Simulation summary

InGaZnO4 in a low-density amorphous state at 4.75 g/cm³, O atom (bonded to 1 In, 1 Ga and 1 Zn; to 2 In, 1 Ga and 1 Zn without the defect; 3.29 Å from the defect) at an O vacancy (charge +2; the missing O was bonded to 2 In and 2 Zn; nearest metals Zn at 1.9 Å, Zn at 2.3 Å, In at 2.3 Å, In at 3.0 Å and Zn at 3.3 Å) | HSE06 on r2SCAN geometries (remark: such values missed their lab check; a learned potential made the glass; the structure isn't a minimum in HSE06; includes a lasting rearrangement of the glass; the sign means little, as η is near 1) | nuclear quadrupole coupling constant C_Q of ¹⁷O -4.75 MHz